DFT results

| compound | space group | case | method | remark | result |
|---|---|---|---|---|---|
| dissociation of adsorbed CH2NHCHC into adsorbed CHNHCHC and H on Ni(111) | - | - | rev-vdW-DF2 | - | C-H separation at the saddle point for the dissociating bond 1.57 angstrom; ν‡ (magnitude of the imaginary frequency, fixed slab) 903 cm^-1; net QTAIM charge on the adsorbate in the transition state -0.54 e; ZPE difference between transition state and initial state -0.16 eV |
| a-Al2O3 (7.2 OH/nm²) | - | reaction O-H* + SiMe2(NMe2)2 → O-SiMe2(NMe2)* + HNMe2 (SiMe2(NMe2)2 = bis(dimethylamino)dimethylsilane), 1.11 nm² supercell, gas pressure 10 Pa | transition-state theory on ωB97M-V//r²SCAN+rVV10 | r2SCAN+rVV10 missed its lab check on sticking probabilities; a higher saddle may lie on the way; one patch of a glass that a learned potential made; the slab has a lower form | log10(r_net / s⁻¹) per site at 150 °C, competing reactions neglected 0.4; log10(r_net / s⁻¹) per site at 250 °C, competing reactions neglected -0.6; log10(r_net / s⁻¹) per site at 350 °C, competing reactions neglected -1.3; log10(r_net / s⁻¹) per site at 450 °C, competing reactions neglected -1.9 |
| otherwise H-covered Si0.75Ge0.25(001)-2×1, strained to the lattice of Si (−1.0%) | - | reaction SiHCl3(g) → SiHCl2* + Cl* (dissociative adsorption) at the two atoms of one dimer (bare Ge and bare Ge), 2.36 nm² cell | RPBE//r²SCAN+rVV10 | r2SCAN+rVV10 missed its lab check on barriers; one random arrangement of the alloy | barrier height referenced to the adsorbed state 0.55 eV; apparent barrier referenced to separated reactants 0.70 eV; activation energy of the reverse reaction 1.36 eV; overall activation energy, largest rise from any state to a later one 0.70 eV |
| fcc Al(111) / Al-terminated θ-CuAl2(110) junction | - | lowest layer listed first, 3 and 1 surface cells matched, strain within 1%, close-packed rows parallel | RPBE | the same calculation in r2SCAN missed its lab check; an idealized interface | Wa for CuAl2 over Al 1.41 J/m^2 |
| gaseous RuH(CO)2 | - | name: dicarbonylhydridoruthenium | ωB97M-V//ωB97X-D3(BJ) | - | weight of Ru-centered 4d orbitals in the relaxed anion's excess-electron orbital 76 %; weight of Ru-centered 5s orbitals in the relaxed anion's excess-electron orbital 21 %; rms radius of the added electron's orbital at the anion equilibrium geometry 1.4 angstrom |
| beta-SiC | - | K on the C site, defect charge +3, concentration 1e20 cm⁻³, carrier-phonon scattering not included | r²SCAN + T-matrix and Boltzmann transport | this method missed its lab check on dopants that give free carriers; the defect's scattering is probably a little low; may not be converged in the phonon mesh | lattice contribution to the thermal conductivity at 200 K 275 W/mK; lattice contribution to the thermal conductivity at 400 K 167 W/mK; lattice contribution to the thermal conductivity at 600 K 122 W/mK |
| amorphous SiOCN with 11% H (modelled as Si40O40N18C10H14) | - | reaction Si-N + HF → Si-F + H-N of one molecule with one Si-N bond, at one 1.75 Å bond picked for a low product, with the attacked Si bonded to 2 O and 2 N, and the leaving N to 3 Si at angles of 125° and 126° to the bond | r²SCAN+rVV10 | not checked against measurements; the glass is a bond-switching model | reactant complex energy with respect to the isolated molecule and the empty glass -0.48 eV |
| β-phase Si3N4 (0001) surface with areal densities of 6.0 NH2/nm² and 6.0 NH/nm² | - | band of the antisymmetric C-H stretch of CH3 bonded to Si (2 modes per cell) at the reacting site after the step N-H* + SiMe2(NMe2)2 → N-SiMe(NMe2)2* + CH4, in-plane cell area of 1.5 nm² | r²SCAN+rVV10 | the product may have lower forms | ⟨d⟩ of the stretching bonds 1.095 angstrom; Cartesian force constant of the bonded pair projected onto the bond axis 29.9 eV/Å² |
| the reaction iPr-amd* → CH3CH(CH3)NC(CH3)NC(CH3)CH3* + H* on Cu(111) | - | iPr-amd: N,N'-diisopropylacetamidinate | r²SCAN+rVV10//rev-vdW-DF2 | the same calculation in rev-vdW-DF2 missed its lab check | reaction barrier measured from the adsorbed reactant 1.08 eV |
| reactant-complex minimum on the gas-phase potential energy surface for the oxidative addition Pt(CH3)2 + CH3OH → PtH(CH3O)(CH3)2 | - | spin-zero state | ωB97X-D3(BJ) | - | distance between the O and H atoms whose bond is broken in the reaction 0.97 angstrom; O-H Mayer bond order (bond broken by the reaction) 0.95; platinum–oxygen distance for the bond that the reaction forms 2.25 angstrom; Pt-O Mayer bond order (bond formed by the reaction) 0.21; platinum–hydrogen distance for the bond that the reaction forms 2.69 angstrom; Pt-H Mayer bond order (bond formed by the reaction) 0.00 |
| gaseous Al(NEt2)3 | - | name: tris(diethylamido)aluminium | ωB97X-D3(BJ) | - | Hirshfeld charge on Al 0.55 e; Hirshfeld charge on each diethylamido ligand -0.18 e |
| wurtzite Al0.67Sc0.33N containing 4.17 at.% boron relative to total cations | - | zero stress, single Al30Sc16B2N48 SQS, homogeneous polarization switching via the nonpolar h-BN-like phase | PBEsol | not checked against measurements | switching barrier Eb 81.5 meV per formula unit; reaction energy of polarization switching, E_final − E_initial, without dopant rearrangement 2.3 meV per formula unit |
| gaseous BCl2(AsH3) | - | name: (arsine)dichloroboron | ωB97M-V//ωB97X-D3(BJ) | - | E(cation//cation) − E(cation//neutral) -0.60 eV; ΔE for anion relaxation from the neutral equilibrium structure -0.96 eV |
| indium-doped Hf0.5Zr0.5O2 in the polar Pca2_1 phase, In on 12.5% of cation sites with compensating V_O on 3.12% of O sites | - | stress-free, one Hf14Zr14In4O62 SQS, monodomain, 1 = long axis, 3 = polarization direction with fluorite as the nonpolar reference | PBEsol | not checked against measurements | piezoelectric coefficient e31 -0.30 C m⁻²; piezoelectric coefficient e32 -1.30 C m⁻²; piezoelectric coefficient e15 0.07 C m⁻²; piezoelectric coefficient e24 0.70 C m⁻² |
| OsSi | Pm-3m, cubic | interstitial Si | PBEsol | not checked against measurements | E_f,eff (300 °C, stoichiometric composition) 6.74 eV |
| reaction Ti(CH3)2Cp2* → Ti(CH3)Cp2* + CH3* on Si-terminated C54-TiSi2(111) precovered with 8.8 Si per nm² | - | in-plane cell area 1.82 nm² | harmonic transition-state theory on RPBE//rev-vdW-DF2 | the search may have missed a lower arrangement of the layer; may be too fast, as any rise to the separated fragments isn't counted | common logarithm of the reaction probability per molecule striking the surface from the gas at 300 °C -9.2 |
| a free-standing (-201) film of 6 cation layers cut from β (C2/m) Ga2O3 | - | indexed on a 12.2 × 3.0 × 5.8 Å cell, 2×1 cell, with 1 H2O taken up on each face per 45 Å² cell | PBEsol on r²SCAN+rVV10 geometries | not checked against measurements; sensitive to the arrangement of H | magnitude of the vacuum-level offset between the two faces 0.01 eV |
| underdense amorphous InGaZnO4 of density 5.24 g/cm³ | - | O atom (bonded to 3 In and 1 Ga at 1.87 to 2.34 Å), pristine structure from quench run 6 | r²SCAN with semicore states | such values missed their lab check; a learned potential made the glass | ¹⁷O quadrupolar coupling constant C_Q 1.73 MHz |
| clean AlN(10-10) slab | - | Si atom (in C3H9Si; bonded to 3 C, and to N of the surface) of reacted SiMe3Cl (split into C3H9Si (on Al and N) and Cl (on Al)), surface coverage 1.08 nm⁻² | PBEsol ΔSCF on r²SCAN+rVV10 geometries | its lab check passed, but had no case like this; other products may be lower | Si 2p3/2 core-electron binding energy (CEBE) from the adsorbate-free substrate's vacuum level on a scale anchored to one measured line 105.82 eV |
| TaSi2 | P6222, hexagonal | vacancy-mediated migration of Ag, Ta-substitutional, in a pair with V_Ta, rich limits at Δμi = 0 or zero vacancy formation energy, whichever is reached first, without other compounds | r2SCAN | this method missed its lab check; an upper bound; a lower path may be missing; diffusion in real samples may be far faster | Q with thermal equilibrium vacancies (Ta-rich limit) 8.82 eV; Q with thermal equilibrium vacancies (Si-rich limit) 7.44 eV |
| amorphous gallium-zinc oxide (1:5 Ga:Zn) | - | O atom (neighbours Zn at 1.89 Å (which has 2 O), Zn at 1.97 Å (4 O), Zn at 2.00 Å (4 O), Zn at 2.12 Å (4 O); 3.31 Å from the defect) at an O vacancy (charge +1; the missing O was bonded to 4 Zn; nearest metals Zn at 1.7 Å, Zn at 1.9 Å, Zn at 2.1 Å, Zn at 2.5 Å and Zn at 3.4 Å) | HSE06 on r²SCAN geometries | a learned potential made the glass; this form is never the stable one in HSE06 | atomic s spin population ρs in the PAW sphere 0.005 electrons; p-projected spin density integrated over the atomic PAW sphere 0.069 electrons |
| Cu2Al3 | P-3m1, trigonal | - | LAK | not checked against measurements | ρλ along the a axis at constant λ 13.4 ×10⁻¹⁶ Ω m²; (ρ₀λ)_c, constant mean free path 15.3 ×10⁻¹⁶ Ω m²; (ρ₀λ)_avg, average over transport directions, constant mean free path 14.0 ×10⁻¹⁶ Ω m² |
| amorphous mixed oxide of indium, gallium and zinc in the atomic proportions 3:1:2 | - | O atom (bonded to 2 In and 1 Ga; 2.71 Å from the defect) at an O vacancy holding two H (charge 0; as two H on metals; the missing O was bonded to 2 In and 1 Ga; nearest metals In at 1.8 Å, Ga at 2.1 Å, In at 2.4 Å, Ga at 3.1 Å and Zn at 3.4 Å) | LAK on r²SCAN geometries | such values missed their lab check; a learned potential made the glass; includes a lasting rearrangement of the glass | ¹⁷O quadrupolar coupling constant C_Q 5.09 MHz |
| cyclo[CH(SiH2)CHCHCHCH]_ads → Cp_ads + SiH2_ads on the Si-terminated (011) facet of RhSi (MnP prototype, cell axes b < a < c) | - | - | r²SCAN+rVV10//rev-vdW-DF2 | the same calculation in rev-vdW-DF2 missed its lab check | reaction barrier measured from the adsorbed reactant 0.86 eV |